We ran HSE06 on CdGaSiN3 (Cc) (on the lattice of ZnGaSiN3) and found that its calculated energy gap is 3.56 eV.